| crystal | space group | case | method | remark | formation enthalpy [eV] |
|---|---|---|---|---|---|
| orthorhombic ordered Mg$_{0.75}$Zn$_{0.25}$F$_{2}$ | Immm | neutral F monovacancy (site 2 of 3), 36-atom cell, from the pure elements | DFT-PBEsol | - | 6.04 |
| HfTi2GeO8 | C222 | neutral O vacancy (next to 1 Ge, 1 Hf and 1 Ti), 36-atom cell, from the pure elements | DFT-PBEsol | - | 4.45 |
| cubic K$_{2}$PtH$_{6}$ | Fm$\bar{3}$m | neutral K monovacancy, 36-atom cell, from the pure elements | DFT-PBE | - | 4.54 |
| monoclinic VNbO$_{4}$ | P2$_{1}$/c | neutral O monovacancy (next to 1 Nb and 2 V), 36-atom cell, from the pure elements | WC | doubtful: it includes the strain energy of another functional's geometry | 5.36 |
| Nb2W2Se5Te3 | P3m1 | neutral Nb-on-W antisite (site 2 of 2), 36-atom cell, from the pure elements | DFT (LDA) | doubtful: it includes the strain energy of another functional's geometry | -1.26 |
| monoclinic MgZnSi$_{2}$N$_{4}$ | Pc | neutral Zn-on-Mg antisite, 32-atom cell, from the pure elements | r2SCAN+D3(BJ)-ATM | - | 1.70 |
| AlScInN3 | P3m1 | neutral N vacancy (next to 3 In and 3 Sc), 24-atom cell, from the pure elements | DFT-PBE | - | 2.50 |
| cubic Ni$_{23}$B$_{6}$ | Fm$\bar{3}$m | neutral native Ni interstitial, 29-atom cell, B-rich | DFT-PBE | - | 1.41 |
| CsKHCl | P4mm | neutral Cs vacancy, 32-atom cell, from the pure elements | PET-OMat-S (machine-learned potential) | - | 2.11 |
| rhombohedral TiWMoC$_{2}$ | R3m | neutral H interstitial defect, 35-atom cell, from the pure elements | rev-vdW-DF2 | doubtful: it includes the strain energy of another functional's geometry | -0.40 |
| Pb5CdTe6 | P-1 | neutral Te vacancy (next to 6 Pb), 24-atom cell, from the pure elements | optB88-vdW | doubtful: it includes the strain energy of another functional's geometry | 2.21 |
| hexagonal AlVN$_{2}$H | P$\bar{6}$m2 | neutral vanadium monovacancy, under +2% of biaxial strain in the (0001) plane (on the ordered crystal's own axes), 35-atom cell, from the pure elements | DFT-PBEsol | - | 6.18 |
| orthorhombic Sb2Se3 | Pnma | neutral Se vacancy (2-fold site), 40-atom cell, Sb-rich | PBE+D3 | doubtful: it includes the strain energy of another functional's geometry | 1.18 |
| rhombohedral GeSb$_{2}$Se$_{4}$ | R3m | neutral Se-on-Ge antisite, 28-atom cell, from the pure elements | SevenNet-l3i5 (machine-learned potential) | doubtful: it includes the strain energy of another functional's geometry | 1.30 |
| tetragonal ordered Ti$_{0.5}$Zr$_{0.5}$N | P4/mmm | neutral B interstitial defect, 32-atom cell, from the pure elements | DFT-PBEsol | - | 4.02 |
| tetragonal HfZrTiGeO$_{8}$ | I$\bar{4}$ | neutral native O interstitial, 24-atom cell, from the pure elements | DFT-PBE | doubtful: it includes the strain energy of another functional's geometry | 2.52 |
| α-Ga2O3 | R-3c | neutral O interstitial, 40-atom cell, Ga-rich | PBE+D3 | doubtful: it includes the strain energy of another functional's geometry | 6.28 |
| KH2N | P21/m | neutral N interstitial, 32-atom cell, from the pure elements | DFT-PBE | - | 1.60 |
| Hf3ZrN4 | Pm-3m | neutral Zr vacancy, 32-atom cell, from the pure elements | DFT-PBE | - | 2.28 |
| rhombohedral HfNb$_{2}$TiSi$_{4}$ | R3m | neutral Si monovacancy (next to 3 Hf and 3 Ti), 32-atom cell, from the pure elements | DFT (r2SCAN) | - | 1.92 |
| trigonal ordered PbGe$_{2.5}$Si$_{2.5}$ | P3m1 | neutral Ge monovacancy (site 3 of 5), 36-atom cell, from the pure elements | TPSS | doubtful: it includes the strain energy of another functional's geometry | 2.83 |
| Ta2Nb4AsP5 | Cm | neutral As interstitial, 36-atom cell, from the pure elements | DFT (r2SCAN) | doubtful | 4.80 |
| BP | - | neutral B-on-P antisite in a sheet, 32-atom cell, P-rich | optB86b-vdW | doubtful: it includes the strain energy of another functional's geometry | 2.17 |
| tetragonal ordered Sn$_{0.5}$Si$_{0.5}$S$_{2}$ | P$\bar{4}$m2 | neutral Si monovacancy, 24-atom cell, from the pure elements | r2SCAN+rVV10 | doubtful | 5.51 |
| Li5Bi | R32 | neutral Li vacancy (next to 3 Bi and 9 Li), 24-atom cell, Bi-rich | SevenNet-0 (machine-learned potential) | - | 0.06 |
| YSc2In2N5 | Cm | neutral Sc vacancy (site 2 of 2), 30-atom cell, from the pure elements | MACE-MPA-0 (machine-learned potential) | - | 6.85 |
| trigonal ScGa$_{3}$O$_{6}$ | P$\bar{3}$m1 | neutral native Ga interstitial, 30-atom cell, from the pure elements | DFT-PBEsol | doubtful: it includes the strain energy of another functional's geometry | 3.13 |
| trigonal SbBN$_{2}$ | P$\bar{3}$m1 | neutral N monovacancy (next to 3 B), 32-atom cell, from the pure elements | rev-vdW-DF2 | - | 6.10 |
| monoclinic GaAl$_{2}$ | C2/m | neutral Ga-on-Al antisite (next to 6 Al and 6 Ga), 36-atom cell, Ga-rich | DFT-PBEsol | - | 0.04 |
| monoclinic GeSi$_{2}$C$_{2}$Sn | Cm | neutral C monovacancy (next to 3 Si and 1 Sn), 36-atom cell, from the pure elements | LAK | doubtful: it includes the strain energy of another functional's geometry | 1.93 |
| TiWAl4 | Amm2 | neutral Ti vacancy, 36-atom cell, from the pure elements | DFT (r2SCAN) | doubtful: it includes the strain energy of another functional's geometry | 2.10 |
| orthorhombic TiIrO$_{4}$ | Cmmm | neutral N interstitial defect, 24-atom cell, from the pure elements | DFT-PBEsol | - | 3.59 |